Computed values

cubic CoSi$_{2}$ (space group Fm-3m), vacancy-mediated migration of Ti, on the Co sublattice, in a pair with one Co vacancy / r2SCAN (remark: not checked against measurements) / solute-vacancy binding energy (positive if they attract) 1.37 eV
orthorhombic NiSi (space group Pnma), vacancy-mediated migration of Ru, Ni sublattice, paired with V_Ni, lattice parameters b < a < c / r2SCAN (remark: not checked against measurements) / solute-vacancy binding energy (positive if they attract) 0.09 eV
cubic NiAl (space group Pm-3m), vacancy-mediated migration of Zn, on the Ni sublattice, in a pair with one Ni vacancy / optB86b-vdW on r²SCAN geometries (remark: not checked against measurements) / solute-vacancy binding energy (positive if they attract) 0.06 eV
cubic TiN (space group Fm-3m), vacancy-mediated migration of Al, on the N sublattice, in a pair with one N vacancy / optB86b-vdW on r²SCAN geometries (remark: not checked against measurements) / solute-vacancy binding energy (positive if they attract) 0.13 eV
hexagonal TiB$_{2}$ (space group P6/mmm), vacancy-mediated migration of Cu, on the Ti sublattice, in a pair with one Ti vacancy / RPBE on r²SCAN geometries (remark: not checked against measurements; may not be converged with the cell's size) / solute-vacancy binding energy (positive if they attract) -0.11 eV
hexagonal Ti$_{3}$SiC$_{2}$ (space group P6$_{3}$/mmc), vacancy-mediated migration of Ru, on the Si sublattice, in a pair with one Si vacancy / r2SCAN (remark: not checked against measurements) / solute-vacancy binding energy (positive if they attract) 0.01 eV
cubic RuAl (space group Pm-3m), vacancy-mediated migration of Mg, on the Al sublattice, in a pair with one Al vacancy / r2SCAN (remark: not checked against measurements; a structure wasn't relaxed in its final electronic state; the vacancy wasn't relaxed in its final electronic state) / solute-vacancy binding energy (positive if they attract) 0.24 eV
orthorhombic TiSi$_{2}$ (space group Fddd), vacancy-mediated migration of In, occupying the Si lattice site, associated with a missing Si atom, lattice constants in the order c > b > a / PBEsol on r²SCAN geometries (remark: not checked against measurements) / solute-vacancy binding energy (positive if they attract) 0.45 eV
Ti5Si3 (space group P63/mcm), Na migration by the vacancy mechanism, on Ti's site, paired with a vacancy of Ti / RPBE on r²SCAN geometries (remark: not checked against measurements) / solute-vacancy binding energy (positive if they attract) 0.17 eV
Ti2N (space group P42/mnm), Li migration by the vacancy mechanism, on Ti's site, paired with a vacancy of Ti / RPBE on r²SCAN geometries (remark: not checked against measurements) / solute-vacancy binding energy (positive if they attract) 0.24 eV
cubic HfN (space group Fm-3m), vacancy-mediated migration of Co, on the N sublattice, in a pair with one N vacancy / RPBE on r²SCAN geometries (remark: not checked against measurements) / solute-vacancy binding energy (positive if they attract) 0.07 eV
hexagonal TaSi$_{2}$ (space group P6$_{2}$22), vacancy-mediated migration of Zn, on the Si sublattice, in a pair with one Si vacancy / r2SCAN (remark: not checked against measurements) / solute-vacancy binding energy (positive if they attract) -0.07 eV
hexagonal WC (space group P-6m2), vacancy-mediated migration of Co, on the W sublattice, in a pair with one W vacancy / optB86b-vdW on r²SCAN geometries (remark: not checked against measurements) / solute-vacancy binding energy (positive if they attract) 0.32 eV
trigonal Ta$_{2}$C (space group P-3m1), vacancy-mediated migration of Ru, on the Ta sublattice, in a pair with one Ta vacancy / optB86b-vdW on r²SCAN geometries (remark: not checked against measurements; a structure wasn't relaxed in its final electronic state) / solute-vacancy binding energy (positive if they attract) 0.38 eV
trigonal Nb$_{2}$N (space group P-31m), vacancy-mediated migration of W, on the Nb sublattice, in a pair with one Nb vacancy / r2SCAN (remark: not checked against measurements) / solute-vacancy binding energy (positive if they attract) 0.21 eV
trigonal W$_{2}$C (space group P-31m), vacancy-mediated migration of Co, on the W sublattice, in a pair with one W vacancy / PBEsol on r²SCAN geometries (remark: not checked against measurements) / solute-vacancy binding energy (positive if they attract) 0.44 eV